[DFT (r2SCAN)] K2TaNbO6 [Fm-3m]: crystal density = 5.842 g/cc, mean nearest-neighbour (NN) spacing = 2.161 Å, a-axis lattice constant = 7.987 Å, shortest Nb–X distance (X any atom) = 1.998 Å